DFT results

half-Heusler lithium zinc phosphide (+0.5% [001] uniaxial strain) was studied in DFT-PBEsol, where its density equals 3.771 g/cm³, its mean distance to the nearest neighbour equals 2.454 Å, its shortest distance from Zn to its first shell of neighbours equals 2.454 Å and its longest distance from Zn to its first shell of neighbours equals 2.454 Å. the Fe-Mn-Cu-Ni compound FeMnCuNi (space group Pmmm, orthorhombic) was studied in DFT-PBE (remark: not the ground state), where its density equals 8.127 g/cm³, its mean distance to the nearest neighbour equals 2.541 Å, its lattice constant a equals 3.569 Å, its lattice constant b equals 3.619 Å, its lattice constant c equals 3.686 Å and its mean distance from the Cu site to its 12 nearest neighbours equals 2.563 Å. Within DFT-PBE, the Ag-Pd-Ga compound AgPdGa₆ (space group P4/mmm, tetragonal) is found to have a density of 6.910 g/cm³, a mean distance to the nearest neighbour of 2.630 Å, a lattice constant a of 4.035 Å, a lattice constant c of 9.338 Å and a mean distance from the Ag site to its 16 nearest neighbours of 3.378 Å. Within DFT-PBEsol, vanadium lead oxide (VPbO₄) (space group Cmmm, orthorhombic) (remark: not the ground state) is found to have a density of 7.434 g/cm³, a mean distance to the nearest neighbour of 1.948 Å, a lattice constant a of 6.727 Å, a lattice constant b of 6.757 Å, a lattice constant c of 3.166 Å and a mean distance from the Pb site to its 6 nearest neighbours of 2.194 Å. cadmium monoantimonide (space group Pmmm, orthorhombic) was studied in DFT-PBE, where its density equals 7.106 g/cm³, its mean distance to the nearest neighbour equals 3.097 Å, its lattice constant a equals 3.097 Å, its lattice constant b equals 3.160 Å, its lattice constant c equals 5.591 Å and its shortest distance from Cd to another atom equals 3.097 Å. Measurements on CdSb (Pbca) find a density of 6.92 g/cm³ (300 K). Within DFT-PBE, the Au-Pt-Cd-Pb compound AuPtCd₂Pb₂ (space group F222, orthorhombic) is found to have a density of 12.19 g/cm³, a mean distance to the nearest neighbour of 2.930 Å, a lattice constant a of 5.609 Å, a lattice constant b of 9.894 Å, a lattice constant c of 10.12 Å and a mean distance from the Pt site to its 10 nearest neighbours of 2.955 Å. Within rev-vdW-DF2, PbSiBi₂ (space group R3m, rhombohedral) is found to have a density of 8.054 g/cm³, a mean distance to the nearest neighbour of 2.857 Å, a lattice constant a of 3.936 Å, a lattice constant c of 30.11 Å and a mean distance from the Bi site to its first shell of neighbours of 2.695 Å. the La-Hg compound LaHg₂ (space group P6/mmm, hexagonal) was studied in DFT-PBEsol, where its density equals 11.82 g/cm³, its mean distance to the nearest neighbour equals 3.049 Å, its lattice constant a equals 4.996 Å, its lattice constant c equals 3.511 Å and its mean distance from the Hg site to its 3 nearest neighbours equals 2.884 Å. In experiments on it, a = 4.956, c = 3.637 Å (C32).